DFT results

At the r²SCAN level, U2Ni3Al (P63/mmc) shows a net spin moment of 0.6 Bohr magnetons per atom.
According to r²SCAN, orthorhombic CaFeGe2Ir (F222, no. 22) (ordered, space group F222) has a net spin moment of 0.5 Bohr magnetons per atom.
According to r²SCAN, monoclinic CuO7P2Zn (C2, no. 5) has a net spin moment of 0.1 Bohr magnetons per atom.
At the PBEsol level, Co6AlGa (P4/mmm) (+1.5% biaxial strain in the (110) plane, other dimensions held) shows a net spin moment of 0.9 Bohr magnetons per atom.
At the r2SCAN+rVV10 level, trigonal HfMoTe6V (P3m1, no. 156) shows a net spin moment of 0.2 Bohr magnetons per atom.
According to PBEsol, hexagonal FeIn (P6/mmm, no. 191) (parallel spins) has a net spin moment of 1.0 Bohr magnetons per atom.
At the r2SCAN+SOC level, Cr8InGa (P4/m) (+4.5% shear strain between [110] and [001]) shows a net spin moment of 0.0 Bohr magnetons per atom.
According to WC, Ca2MnN3 (P-1) has a net spin moment of 0.0 Bohr magnetons per atom.